TaWMo2P4 (Pmm2) / r2SCAN / ΔE$_{f}$: -0.69 eV atom⁻¹
FeCoPtNi (Pmmm) / PET-OMat-S (machine-learned potential) / ΔE$_{f}$: -0.15 eV atom⁻¹
InGaTe$_{2}$, ultrathin sheet / PBEsol+D3(BJ) (remark: doubtful: it includes the strain energy of another functional's geometry) / ΔE$_{f}$: -0.09 eV atom⁻¹
NbSiC2 (P63mc) / PBE (remark: doubtful: it includes the strain energy of another functional's geometry) / ΔE$_{f}$: 0.10 eV atom⁻¹
In2Al2SbAsP2 (Pmm2), 2 + 2 superlattice / PBEsol / ΔE$_{f}$: -0.26 eV atom⁻¹
CoPtSi$_{2}$ (P4mm) / PET-OMat-S (machine-learned potential) / ΔE$_{f}$: -0.49 eV atom⁻¹
Sn$_{2}$TeSe (P4/mmm) / optB88-vdW / ΔE$_{f}$: -0.38 eV atom⁻¹
HfZrN$_{2}$ (P-6m2) / MACE-MPA-0 (machine-learned potential) / ΔE$_{f}$: -1.75 eV atom⁻¹
HfGeO4 (Cmmm) / PBEsol / ΔE$_{f}$: -2.65 eV atom⁻¹
Zn2TeS (Cm) / LDA / ΔE$_{f}$: -0.61 eV atom⁻¹
CoNi$_{2}$Cu (P3m1) / PET-OMat-S (machine-learned potential) / ΔE$_{f}$: 0.05 eV atom⁻¹
ordered ZnTe₀.₂₅Se₀.₂₅S₀.₅ (#6), 2/2 SL / PBEsol / ΔE$_{f}$: -0.63 eV atom⁻¹
Pb$_{3}$CdSe$_{2}$S$_{2}$ (R3m), m/n superlattice, m = 2, n = 2 / PBEsol / ΔE$_{f}$: -0.52 eV atom⁻¹
FeRuSiP (Pm), m/n superlattice, m = 1, n = 1 / PBE (remark: doubtful: it includes the strain energy of another functional's geometry) / ΔE$_{f}$: -0.50 eV atom⁻¹
TaNbN$_{2}$ (P-6m2) / LDA / ΔE$_{f}$: -1.58 eV atom⁻¹
PtNiGe$_{2}$ (Pmn2$_{1}$) / PBE / ΔE$_{f}$: -0.38 eV atom⁻¹